First-principles data

SCAN run on rock-salt ZnO (Fm-3m), (110) surface, 15.1 Å film finished: IP = 5.33 eV [observed: ZnO (P63mc): ionisation energy = 7.82 eV (photoemission threshold)]
DFT-PBE run on lithium beryllium lead germanide (LiBe₂PbGe) (P4/nmm), (1 0 0) facet, t_film = 7.9 Å finished: γ_surf = 0.38 J m⁻²